DFT results

At the DFT-r2SCAN level, half-Heusler LuNiBi [F-43m] (remark: signs depend on the cell's orientation) shows a piezoelectric stress coefficient (e14) of 0.25 C/m².

At the DFT-r2SCAN level, monoclinic BaSO₃ [Pm] shows a strongest Raman line of 961 cm-1, a strongest Raman line percent of area of 24, a strongest Raman line efficiency of 47 ×10⁻⁹ per cm per sr, a total Raman efficiency of 200 ×10⁻⁹ per cm per sr and a mean electronic permittivity of 2.94.

At the DFT-r2SCAN level, monoclinic Ba₂LaSbO₆ [C2/m] shows an energy of formation of -2.86 eV/atom.

According to DFT-r2SCAN, cubic magnesium indium chromium selenide (MgInCr₄Se₈) [F-43m] has a rms displacement along one axis at 0 K (Mg) of 0.058 Å, a rms displacement along one axis at 0 K (In) of 0.040 Å, a rms displacement along one axis at 0 K (Cr) of 0.044 Å and a rms displacement along one axis at 0 K (Se) of 0.042 Å.